Computed values

r2SCAN run on Sc5RhPd4 [P4/mmm] finished: formation energy = -0.96 eV/atom
MACE-MPA-0 (machine-learned potential) run on orthorhombic LuScNi2Ga4 [No. 38] finished: formation energy = -0.66 eV/atom
PBEsol run on cubic NaAg3HfTe4 [No. 215] finished: formation energy = -0.44 eV/atom
HSE06 run on trigonal magnesium nitride [No. 164] finished: formation energy = -0.65 eV/atom [observed: Mg3N2 (Ia-3): formation enthalpy -460.66 kJ/mol (298 K)]
r²SCAN+rVV10 run on NbSn [I4/mmm] (remark: doubtful: it includes the strain energy of another functional's geometry) finished: formation energy = -0.08 eV/atom
PBEsol run on trigonal Cu2SnP2 [No. 164] finished: formation energy = -0.04 eV/atom
r2SCAN run on Sr2BiSbO2Te3 [Cm] finished: formation energy = -1.53 eV/atom
N12 run on tetragonal Ba2ZrNbO6 [No. 123] finished: formation energy = -3.04 eV/atom
mBEEF run on tetragonal La3GeN2 [No. 139] finished: formation energy = -1.16 eV/atom
SevenNet-l3i5 (machine-learned potential) run on rhombohedral dicalcium nitride [No. 166] (remark: doubtful: it includes the strain energy of another functional's geometry) finished: formation energy = -0.78 eV/atom
MACE-MPA-0 (machine-learned potential) run on Ni2CuAl3 [P3m1] finished: formation energy = -0.22 eV/atom
r2SCAN run on trigonal Ba3HfTiMnO9 [No. 156] finished: formation energy = -3.25 eV/atom
PET-OMat-S (machine-learned potential) run on tetragonal Mn5Ga2Ge [No. 119] (remark: not the ground state) finished: formation energy = -0.12 eV/atom
MACE-MPA-0 (machine-learned potential) run on triclinic BaSc2Se4O12 [No. 2] finished: formation energy = -2.02 eV/atom
AM05 run on In2BiO5 [C2/c] (remark: doubtful: it includes the strain energy of another functional's geometry) finished: formation energy = -1.25 eV/atom
r2SCAN run on rhombohedral Al7PAs2Sb4 [No. 160] finished: formation energy = -0.37 eV/atom
r2SCAN run on monoclinic Li2AlGaTe4 [No. 7] finished: formation energy = -0.81 eV/atom
HSE06 run on monoclinic BaSiSe3 [No. 12] finished: formation energy = -1.28 eV/atom
SOGGA run on rhombohedral La2PdCuO6 [No. 148] (remark: doubtful: it includes the strain energy of another functional's geometry) finished: formation energy = -2.05 eV/atom
PBEsol run on hexagonal Co3Pd [No. 187] finished: formation energy = 0.09 eV/atom
RPA@r²SCAN run on tetragonal Ir2GeB2 [No. 139] finished: formation energy = -0.07 eV/atom
r2SCAN run on monoclinic MgCdB4 [No. 8] finished: formation energy = 0.17 eV/atom
MACE-MPA-0 (machine-learned potential) run on trigonal RhAgNiAl5 [No. 156] finished: formation energy = -0.40 eV/atom
HSE06 run on tetragonal IrFe8 [No. 139] (remark: doubtful: it relaxed to a cell whose proportions differ from the given one's by over 8%) finished: formation energy = -0.09 eV/atom
optPBE-vdW run on monoclinic Rh2NiSe6 [No. 12] (remark: doubtful: it includes the strain energy of another functional's geometry) finished: formation energy = -0.32 eV/atom
GAM run on rhombohedral Sn4CdSe2Te3 [No. 160] (remark: doubtful: it relaxed to a cell whose proportions differ from the given one's by over 8%) finished: formation energy = -0.27 eV/atom
MACE-MPA-0 (machine-learned potential) run on rhombohedral CaCoNi2Ga4 [No. 166] finished: formation energy = -0.39 eV/atom
SevenNet-0 (machine-learned potential) run on tetragonal RuAl2B2 [No. 127] finished: formation energy = -0.34 eV/atom
rSCAN run on hexagonal Hf4NiGaN2 [No. 187] (remark: doubtful: it includes the strain energy of another functional's geometry) finished: formation energy = -1.17 eV/atom
r²SCAN+rVV10 run on cubic TiMoMn4 [No. 216] (remark: doubtful: it includes the strain energy of another functional's geometry) finished: formation energy = 0.13 eV/atom
MACE-MPA-0 (machine-learned potential) run on tetragonal MgHgGe2As4 [No. 82] finished: formation energy = -0.11 eV/atom
TPSS run on orthorhombic Cr2CN [No. 40] (remark: doubtful: it includes the strain energy of another functional's geometry) finished: formation energy = -0.30 eV/atom